DFT results

compound, case, method, remark, Ea for permeation from F2(g) per atom [eV]
added fluorine atom in amorphous W2N, "in one cell, at the highest saddle of the easiest endless path, with nearby atoms W 2.07, N 2.24, N 2.27, N 2.35, W 2.49 Å away, without zero-point energy", PBEsol on rescaled r²SCAN geometries, not checked against measurements; for H in metallic glasses such barriers are mostly above the measured ones; a learned potential made the glass, 0.31